Computed values

When ScPd₂Ni [P4/mmm] (no spin) is calculated with r²SCAN (remark: doubtful: it includes the strain energy of another functional's geometry), the energy with respect to the ferromagnetically initialized state is 17.31 meV per Ni atom.